Calculated properties

* MgMnTa$_{2}$Se$_{6}$ [P$\bar{1}$, no. 2]: r²SCAN+rVV10 net magnetic moment μ 0.15 μB/atom
* K$_{4}$FeTe$_{3}$ [Cmc2$_{1}$, no. 36]: r²SCAN formation energy -0.91 eV/atom
* YScMnNiIr [Cc, no. 9]: r²SCAN density ρ 7.97 g/cc, energy above the convex hull of competing phases 70 meV per atom, E$_{coh}$ per atom 5.19 eV/atom, electronic density of states at the Fermi level N(E$_{F}$) 0.72 per eV per atom
* Si$_{3}$BN$_{5}$ [P3, no. 143]: r²SCAN density ρ 2.99 g/cc, energy above the convex hull of competing phases 145 meV per atom, E$_{coh}$ per atom 6.06 eV/atom
* HfNiH$_{3}$ [Cmcm, no. 63]: r²SCAN bulk modulus 172 GPa
* CdGaBiSe [P6$_{3}$mc, no. 186], start: HSE06: G₀W₀@HSE06 with spin-orbit coupling classification margin from one-shot GW 0.57 eV, E$_{inv}$ (G0W0, negative for inverted bands) -0.57 eV, lasting inversion energy from one-shot GW -0.57 eV
* In$_{23}$C$_{40}$F$_{37}$ [P1, no. 1]: r²SCAN+rVV10 shear modulus 35 GPa, Young modulus 89 GPa
* CoRh$_{3}$O$_{6}$ [R3, no. 146]: r²SCAN shear modulus 123 GPa, Young modulus 318 GPa